Relaxed structures from a DFT study of these cases:
- a 2-atom In cluster on Si(111), with one CH3 on each top Si atom
- a single In adatom on Si(111), with one CH3 on each top Si atom
- a 3-atom In cluster on Si(111), with one CH3 on each top Si atom
- a 4-atom In cluster on Si(111), with one CH3 on each top Si atom
- a 5-atom In cluster on Si(111), with one CH3 on each top Si atom
- a 6-atom In cluster on Si(111), with one CH3 on each top Si atom

They can include metastable forms and reference structures, such as a clean host or a free molecule. Learned potentials proposed many of the starting structures, and made any amorphous part.

A slab (C9H36In6Si54, net moment 2 μB), relaxed in rev-vdW-DF2 with the first 27 atoms held:
105
Lattice="11.531 0 0 -5.7655 9.9861 0 0 0 29.4" pbc="T T F"
H 1.919 1.111 2
H 5.762 1.111 2
H 9.606 1.111 2
H -0.003 4.44 2
H 3.841 4.44 2
H 7.684 4.44 2
H -1.925 7.769 2
H 1.919 7.769 2
H 5.762 7.769 2
Si 1.919 1.111 3.496
Si 5.762 1.111 3.496
Si 9.606 1.111 3.496
Si -0.003 4.44 3.496
Si 3.841 4.44 3.496
Si 7.684 4.44 3.496
Si -1.925 7.769 3.496
Si 1.919 7.769 3.496
Si 5.762 7.769 3.496
Si 3.841 0.002 4.28
Si 7.684 0.002 4.28
Si 11.528 0.002 4.28
Si 1.919 3.33 4.28
Si 5.762 3.33 4.28
Si 9.606 3.33 4.28
Si -0.003 6.659 4.28
Si 3.841 6.659 4.28
Si 7.684 6.659 4.28
Si 3.839 0.002 6.637
Si 7.684 0.001 6.637
Si 11.528 0.002 6.637
Si 1.917 3.331 6.636
Si 5.761 3.332 6.637
Si 9.606 3.331 6.636
Si -0.004 6.659 6.636
Si 3.84 6.659 6.637
Si 7.684 6.66 6.637
Si -0.003 2.222 7.43
Si 3.839 2.222 7.426
Si 7.684 2.222 7.425
Si -1.926 5.55 7.431
Si 1.917 5.55 7.428
Si 5.762 5.551 7.429
Si -3.848 8.879 7.431
Si -0.004 8.877 7.426
Si 3.841 8.878 7.429
Si -0.002 2.224 9.788
Si 3.837 2.224 9.782
Si 7.686 2.223 9.781
Si -1.924 5.55 9.789
Si 1.917 5.551 9.786
Si 5.761 5.552 9.787
Si -3.849 8.878 9.789
Si -0.004 8.876 9.782
Si 3.841 8.878 9.787
Si 1.918 1.112 10.581
Si 5.761 1.112 10.562
Si 9.606 1.112 10.577
Si -0.003 4.441 10.587
Si 3.838 4.442 10.578
Si 7.682 4.441 10.579
Si -1.926 7.77 10.582
Si 1.919 7.77 10.58
Si 5.761 7.769 10.587
C 1.921 1.115 12.498
C 5.76 1.11 12.476
C 9.597 1.112 12.494
C -0.006 4.439 12.504
C 3.835 4.443 12.492
C 7.676 4.435 12.496
C -1.927 7.773 12.499
C 1.915 7.768 12.495
C 5.759 7.771 12.504
H 2.549 0.302 12.892
H 6.396 0.305 12.875
H 10.224 0.301 12.894
H 0.905 0.979 12.897
H 4.742 0.959 12.868
H 8.575 0.967 12.875
H 2.313 2.066 12.888
H 6.133 2.063 12.879
H 9.975 2.063 12.895
H 0.624 3.629 12.899
H 4.463 3.633 12.891
H 8.299 3.619 12.892
H -1.024 4.298 12.896
H 2.819 4.304 12.888
H 6.655 4.297 12.881
H 0.379 5.39 12.9
H 4.223 5.393 12.89
H 8.063 5.383 12.899
H -1.292 6.967 12.895
H 2.545 6.96 12.895
H 6.385 6.958 12.9
H -2.942 7.631 12.896
H 0.897 7.625 12.887
H 4.741 7.635 12.897
H -1.543 8.727 12.888
H 2.294 8.719 12.896
H 6.15 8.72 12.897
In 3.933 1.674 16.084
In -0.127 9.086 16.082
In 8.069 0.713 16.153
In 6.369 3.279 16.151
In 4.721 0.342 18.721
In 7.163 1.963 18.797
